Within rev-vdW-DF2, the band of the umbrella of CH3 bonded to N (mixed with the antisymmetric deformation of CH3 bonded to N; 6 modes per cell) at the reacting site after the step La-O-H* + Hf(NMe2)4 → La-O-Hf(NMe2)3* + HNMe2 (earlier: LaCp3 binds at O-H and loses Cp as CpH, then H2O replaces the grafted group's Cp with OH, releasing CpH (twice)) on (101) surface of α-cristobalite SiO2 with 4.9 Q³ silanols/nm² (cell area 1.6 nm²) (remark: not checked against measurements; other bonds also changed, which the equation doesn't show; the product may have lower forms) is found to have an infrared intensity (per cell, field normal to the surface) of 1.7 km/mol.
The reaction Cu* + Cl* + iPrOH(g) → Cu(OiPr)* + HCl(g) at a top Cu atom (originally bonded to 3 Cl) on (110) CuCl surface (1.60 nm² surface cell) was studied in HSE06-D3(BJ)//r2SCAN+rVV10 (remark: not checked against measurements; the whole slab distorted, so it may not be the real surface), where its reaction energy of the ligand's uptake equals 0.97 eV.
The ligand transfer F* + AlCl(CH3)2 → CH3* + AlFCl(CH3), which hands CH3 to a top Sr atom (originally bonded to 7 F) on (111) SrF2 surface (1.29 nm² surface cell) was studied in RPBE//r2SCAN+rVV10 (remark: r2SCAN+rVV10 missed its lab check on barriers; a higher saddle may lie on the way), where its activation barrier (from the adsorbed state) equals 2.35 eV, its transition-state energy (relative to the separated reactants) equals 1.56 eV, its reverse barrier (from the adsorbed products) equals 1.23 eV and its overall barrier (largest rise from any state to a later one, desorption included) equals 2.35 eV.
An ordered monolayer of the thiol C12H23F3S (R-SH → RS* + ½ H2, R = 12,12,12-trifluorododecyl) on clean Rh(111) single-crystal surface (4.6 molecules per square nanometre, with 2 in the computational cell) was studied in BEEF-vdW on rev-vdW-DF2 geometries (remark: not checked against measurements), where its reaction energy per molecule (from the uncoated surface and the gas, negative if favourable) equals -2.28 eV and its work function of the uncoated surface equals 5.36 eV.
Within optB88-vdW//rev-vdW-DF2, HCOOH* → CHOH* + O* on Mo(110) already carrying 1.7 × 10¹⁴ (CH3)3CN/cm² (surface cell area 1.75 nm²) (remark: the same calculation in rev-vdW-DF2 missed its lab check on clean surfaces' barriers) is found to have an activation barrier from the adsorbed reactant of 0.39 eV and a reverse activation barrier from the separately adsorbed products of 1.55 eV.
An Al atom (in CH3Al; bonded to C, and to 2 N and Ga of the surface) of reacted AlMe3 (split into CH3Al (on Ga and N) and 2 × CH3 (on Ga)) on bare GaN (10-10) substrate (coverage 1.01 × 10¹⁴ cm⁻²) was studied in r2SCAN ΔSCF on r2SCAN+rVV10 geometries (remark: its lab check passed, but had no case like this; its calibration, in a metal, may not carry over; other products may be lower), where its core-level Al 2p3/2 binding energy (from the vacuum level of the adsorbate-free surface, calibrated to one measured line) equals 79.22 eV.
The band of the symmetric La-O stretch of OH bonded to Hf and two La (one mode per cell) at the reacting site after the step O-H* + O-HfCl3* → (O)2HfCl2* + HCl (earlier: HfCl4 binds at O-H and loses Cl as HCl) on hydroxylated hexagonal La2O3(0001) surface with 10.0 OH/nm² (cell area 1.2 nm²) was studied in GGA-PBEsol (remark: not checked against measurements; one of several forms of this termination; the product may have lower forms; less sure, as it couples to atoms that were held; rough, from few k-points), where its infrared intensity (per cell, summed over both in-plane directions) equals 110 km/mol.
Si diffusion along the bcc W Σ5[001](210) STGB was studied in r²SCAN (remark: this method missed its lab check; may depend on the cell's width), where its migration barrier of the pair of substitutional Si and a vacancy on W sites (along [001]) equals 2.24 eV, its migration barrier of the pair of substitutional Si and a vacancy on W sites (along [1-20]) equals 3.32 eV and its migration barrier of the Si interstitial or interstitialcy (along [001]) equals 1.53 eV.
Within HSE, Al_{Si}–Mg_{Si} in 4H-SiC [P63mc] (4H, charge state 0, S = 3/2, hexagonal and quasi-cubic Si sites, approximately Cs symmetry) is found to have a net spin on all the Al atoms of 0.01 electrons, a net spin on all the C atoms of 2.75 electrons, a net spin on all the Mg atoms of 0.16 electrons and a net spin on all the Si atoms of 0.08 electrons.
Within r²SCAN, an As dangling bond (back-bonded to two Ga and one Al) near the Al2O3/As-terminated GaAs(001) interface (1.0 Å into the GaAs from interface 2, the lower As-terminated (001) face of GaAs against Al2O3, total charge 0, reaction: As-H + H2O → As-OH + H2) (remark: one path at one site in one model; not checked against measurements) is found to have a reaction energy (final less initial state) of -0.22 eV.
Within DD-PBE0 on HSE06 geometries, Sn_{Ga}–H_{i} in zinc-blende GaAs (charge +1, spin 1/2, about C3v symmetry, nucleus: As with 1 H at 1.56 Å, 3 Ga at 2.48 Å and 1 Sn at 2.95 Å, 2.95 Å from the atom with the most spin) (remark: this charge is never the stable one) is found to have a quadrupole coupling eQVzz/h of ⁷⁵As of 73.4 MHz and a net spin on the atom (in its Voronoi cell) of 0.046 electrons.
Within r2SCAN + a Boltzmann size-effect model, ScPtGa [Pnma] ((010) top surface, current along [100], single crystal with fully diffuse surfaces) (remark: not checked against measurements; its bulk resistivity comes from a calculation that missed its lab check) is found to have a thin-film resistivity at 295 K (5 nm thick) of 28.9 μΩ cm, a thin-film resistivity at 295 K (10 nm thick) of 25.4 μΩ cm and a thin-film resistivity at 295 K (20 nm thick) of 23.6 μΩ cm.